bare Ru(0001) surface, Cl atom (bonded to 3 Ru of the surface) of the adsorbed product of the step TiCl4 → TiCl3* + Cl*, coverage 0.99 per nm²
functional: r²SCAN+rVV10
remark: the product may have lower forms
shortest Cl–Ru_surf bond distance: 2.45 Å
longest Cl–Ru bond length to the surface: 2.48 Å
vertical distance above the highest heavy atom of the adsorbate-free surface: 1.9 Å